- RbAu3Se2 (space group P-3m1): r2SCAN ion-clamped dielectric constant 6.58
- NiP4Ru (space group No. 4): r2SCAN crystallographic density D_x 5.45 g cm⁻³, decomposition energy ΔE_d (compound minus competing phases) 77 meV atom⁻¹, cohesive energy per atom 4.57 eV per atom
- BaNa2O2 (space group No. 164): r2SCAN+rVV10 crystallographic density D_x 4.31 g cm⁻³, decomposition energy ΔE_d (compound minus competing phases) 6 meV atom⁻¹, cohesive energy per atom 3.99 eV per atom
- Ir2Si2Sr (space group No. 139): PBE formation energy from the elements -0.86 eV per atom
- F6GeSn (space group No. 143): r2SCAN bulk modulus K 34 GPa
- TlSbS2 (space group R-3m): vdW-DF-cx crystallographic density D_x 6.43 g cm⁻³, decomposition energy ΔE_d (compound minus competing phases) -21 meV atom⁻¹ [lab value: TlSbS2 (weissbergite, P-1): density 6.1 g/cm³ (X-ray)]
- Mg2PtZn (space group Fm-3m): r2SCAN volume 16.1 A^3/atom
- LaCu4Ga (space group Cmmm): r2SCAN r2SCAN electron-phonon resistivity at 300 K in the lowest-resistivity direction 16.81 μΩ·cm, resistivity anisotropy ρ_max/ρ_min (r2SCAN) 1.59, phonon contribution to the electrical resistivity at 77 K (Ziman formula) 3.64 μΩ·cm, temperature coefficient of the phonon-limited resistivity at 300 K in r2SCAN 0.351 % per K, τ_Drude (300 K, r2SCAN) 9.7 fs, Drude plasma frequency calculated with r2SCAN 5.05 eV
- CaAl2Te4 (space group R-3m), element: Te: r2SCAN, with a core hole mean Te 3d5/2 BE (with core hole) 572.72 eV, ΔE_B of Te 3d5/2 (max − min over sites) 1.32 eV
- Ca2Cd3 (space group P4/mbm), wavelength: 633, thickness: 10: PBE chroma C* 6, flat-surface absorptance averaged over the solar spectrum 28 %, daylight transmittance at a film thickness of 10 nm 44 %, photon-energy span of the hyperbolic band 0.00 eV, 633 nm reflectivity contrast between light polarizations 22 points
- chalcopyrite CdP2Sn (space group No. 122): a calculation of effective masses (r2SCAN on HSE06+D3's structure, without spin-orbit coupling) average hole effective mass 0.39 m0, conduction-band density of states effective mass 0.09 m0, minimum directional electron effective mass 0.09 m0, effective electron mass m_n* in the direction of largest mass 0.10 m0, vertical energy gap from the conduction band edge to the next band up 0.72 eV, DOS effective mass m_d* for holes 0.45 m0 [lab value: electron mass 0.035 m_e (density-of-states)]
- In2GaAl5As8 (space group P-42m): r2SCAN+rVV10 net magnetization 0.00 μB per atom
- Cl12I8Sn3 (space group No. 5): r2SCAN+rVV10 with independent particles and HSE06's gap ion-clamped dielectric constant within the independent-particle approximation (IPA) 5.22, spread in the absorption edge across light polarizations 0.64 eV, theoretical maximum solar cell efficiency for a film 500 nm thick 12.0 %, optical absorption coefficient α at 589 nm 0.00 per μm
- gamma-FeLiO2: r2SCAN+U theoretical E_g^dir 2.58 eV
- Pd2SrZn3 (space group No. 191): phonons alone in PBEsol, at 300 K electron mean free path at 300 K 10.7 nm
- ClCu2I (space group No. 122): r2SCAN+rVV10 m_h* along the heaviest direction 1.44 m0, splitting between the top two valence bands at the VBM 0.00 eV, smallest splitting between the lowest and next conduction bands near the conduction band minimum 1.80 eV, closest approach in energy of the top valence band to the next lower band around the VBM 0.00 eV
- H2PRbS4 (space group No. 43): r2SCAN+rVV10 formation energy from the elements -0.54 eV per atom
- BaO4Tb2 (space group No. 62): r2SCAN mean linear thermal expansion coefficient at 300 K within the full quasi-harmonic approximation (r2SCAN) 10.0 ppm/°C, degree of cancellation of the positive thermal expansivity contribution by negative-γ phonon modes at T = 300 K (r2SCAN meta-GGA) 0.0 %
- Li5BCH2 (space group P-6m2): PBEsol resistivity ρ at 300 K 21.2 μΩ·cm
- B2O3 (space group No. 63): r2SCAN net magnetization 0.00 μB per atom
- In2LiTi3 (space group No. 123): r2SCAN net magnetization 0.00 μB per atom
- GeHKSi (space group No. 156): r2SCAN net magnetization 0.00 μB per atom
- C2Y (space group No. 12): r2SCAN electron-phonon-coupling-weighted log-average phonon energy 35.3 meV, electron–phonon coupling constant times mean square phonon energy in r2SCAN 526 meV²
- matlockite (ClFPb) (space group No. 129): HSE06 net magnetization 0.00 μB per atom